Crystal  System  Method  Remark  Migration energy of the Ru–vacancy pair on Cu sites along [-101] [eV]  Migration energy of the Ru–vacancy pair on Cu sites along [1-21] [eV]
Ru diffusion along the coincidence interface of Cu(111) with Ru(0001)  domain matching at 13:12 surface unit cells, 16.1° twist, Ru carrying strains of -2.7% and -2.7%  RPBE  the same calculation in r2SCAN missed its lab check; an idealized interface  0.86  0.86